Simulation summary

[r²SCAN+rVV10] m-ZrO2(-111), clean surface, etch step CH3Cl(g) → CH3 (on 1 O) + Cl (on 1 Zr) (CH3Cl breaking its C-Cl bond), 1.33 nm² cell: Bader charge of the reacting Zr atom at the transition state = 2.66 e, Bader charge of the reacting O atom at the transition state = -1.18 e, Bader charge of the reacting C atom at the transition state = 0.11 e, Bader charge of the reacting Cl atom at the transition state = -0.58 e
[r²SCAN+rVV10] silanol-terminated SiO2(101) in the α-cristobalite structure, αOH = 4.9 OH/nm² (single silanols only), reaction O-ZrCl3* + NH3 → O-ZrCl2(NH2)* + HCl (co-reactant's ligand exchange; following O-H* + ZrCl4 → O-ZrCl3* + HCl; the grafted Zr is bonded to one O and one OH of the surface), 1.63 nm² cell: Bader charge of the reacting Zr atom at the transition state = 2.54 e, Bader charge of the reacting Cl atom at the transition state = -0.54 e, Bader charge of the reacting N atom at the transition state = -1.28 e, Bader charge of the reacting H atom at the transition state = 0.40 e